Calculated properties

We ran DD-RSH-CAM on the Re_La defect in hexagonal lanthanum(III) oxide and found that its emission width at 300 K (electron capture at charge +3) is 0.86 eV.
When a Ga atom (neighbours O at 1.85, 1.85 and 1.89 Å; H at 1.60 Å; nearest metal Ga at 3.03 Å; 1.6 Å from the defect) at an O vacancy holding one H (charge +1; as H on metal; the missing O was bonded to 2 In, 1 Ga and 1 Zn; nearest metals Ga at 1.9 Å, Zn at 2.5 Å, In at 2.7 Å, In at 3.1 Å and In at 3.6 Å) in a-InGaZnO (In:Ga:Zn = 3:2:1) is calculated with LAK ΔSCF on r2SCAN geometries (remark: not checked against measurements; a learned potential made the glass; without the cell's charged background, about 0.2 eV higher per unit of positive charge), the core-level Ga 2p binding-energy shift (relative to its element's mean in the defect-free film) is -0.13 eV.
When the aqueous cleavage of the Si-C bond of Si(CH3)2(OH)-CH3 (a cluster model of a low-k organosilicate) by OH⁻ (3 further explicit waters, etchant at 1 mol/L, direct path with no adduct) is calculated with PBE0-D3(BJ)/SMD//B3LYP-D4 (remark: this method missed its lab check; the change with temperature is unreliable; B3LYP-D4 and ωB97M-V disagree, so the saddle may be misplaced), the log10 of the Eyring rate per bond in s⁻¹ (80 °C, 1 mol/L of etchant) is -11.4.
When the reaction Ru(acac)2(CO)2 → Ru(acac)2(CO)* + CO (Ru(acac)2(CO)2 = bis(acetylacetonato)dicarbonylruthenium) at a full inhibitor layer of bis(dimethylamino)dimethylsilane (bound by SiMe2(NMe2)2 + H* → SiC4H12N* + C2H7N; 2.1 per nm²) on a-SiO2 slab with 4.1 surface OH per nm² (in-plane cell area 1.45 nm², pressure of the gas 10 Pa) is calculated with transition-state theory on rev-vdW-DF2//r2SCAN+rVV10 (remark: not checked against measurements; one patch of a glass that a learned potential made; the slab has a lower form; with estimated vibrations), the log10 of the net rate per site in s⁻¹, ignoring competing reactions (150 °C) is -25.2, the log10 of the net rate per site in s⁻¹, ignoring competing reactions (250 °C) is -21.1 and the log10 of the net rate per site in s⁻¹, ignoring competing reactions (350 °C) is -18.3.
When the reaction TaBr5* + AlH2* → TaBr4* + AlH2Br* on Al-terminated Al3Ta(110) is calculated with rev-vdW-DF2 (remark: this method missed its lab check; only an estimate, as no saddle converged), the activation barrier from the separately adsorbed reactants is 0.00 eV.
We ran r2SCAN-D4//ωB97M-V on the gas-phase reaction MoBr4 + H2 → MoHBr3 + HBr (remark: not checked against measurements; the saddle lies below the separated products; oxidative addition wasn't searched) and found that its activation enthalpy at 298 K (one step, from separated reactants) is 113.2 kJ/mol.
We ran LAK on r2SCAN geometries on an In atom (neighbours O at 2.10, 2.19, 2.23, 2.27, 2.31, 2.49 and 2.62 Å; nearest metal Ga at 3.13 Å; 4.01 Å from the defect) at an O vacancy (charge +1; the missing O was bonded to 2 In and 1 Ga; nearest metals Ga at 2.0 Å, In at 2.1 Å, In at 2.2 Å, Ga at 3.7 Å and In at 3.7 Å) in amorphous In-Ga oxide (In:Ga = 1:1) (remark: a learned potential made the glass; this form is never the stable one in HSE06) and found that its net s spin on the atom (in its PAW sphere) is 0.003 electrons, its net p spin on the atom (in its PAW sphere) is 0.000 electrons and its net d spin on the atom (in its PAW sphere) is 0.000 electrons.
We ran r2SCAN on a Ga atom (bonded to 4 O; 4.00 Å from the defect) at interstitial H (charge +1; as a hydroxyl; nearest metals Ga at 2.3 Å, Ga at 2.5 Å, Zn at 2.6 Å, In at 2.7 Å and Zn at 3.2 Å) in a-InGaZnO (In:Ga:Zn = 2:2:1) (remark: such values missed their lab check; a learned potential made the glass) and found that its quadrupole coupling C_Q of ⁷¹Ga is -11.0 MHz and its field-gradient asymmetry η is 0.54.
When O vacancy in the vicinity of the a-InGaZnO4/a-Al2O3 interface (6.6 Å from interface 2 in a-InGaZnO4, coordinated by 2 Ga, 1 In and 1 Zn) is calculated with TASK (remark: one site in one model; includes a wider rearrangement of the stack; not converged with the cell's size; a lower structure may be missing; the same calculation in HSE06 missed its lab check), the effective correlation energy U (charge +1) is -0.97 eV.
We ran ωB97X-D3(BJ) on gaseous Mo(CO)2(PMe3)⁻ (doublet, anion of: dicarbonyl(trimethylphosphine)molybdenum) and found that its zero-point energy is 3.587 eV.
When the Ni_i defect in tetragonal perovskite barium titanium oxide is calculated with r2SCAN (remark: the perfect host is probably unstable at 0 K; a lower state may be missing), the unpaired electrons (charge +4) is 2, the unpaired electrons (charge +3) is 1, the unpaired electrons (charge +2) is 0.0, the unpaired electrons (charge +1) is 1, the local moment on the Ni atom (charge +4, in its PAW sphere) is 0.70 μB and the local moment on the Ni atom (charge +3, in its PAW sphere) is 0.61 μB.
We ran HSE06 on r2SCAN+rVV10 geometries on AlN with 41.7% cation-site In doping in the layered-hexagonal (h-BN-type) phase, layers held planar (zero stress, one Al28In20N48 special quasirandom structure (SQS)) (remark: this method missed its lab check) and found that its calculated band gap (counting any defect levels) is 2.41 eV.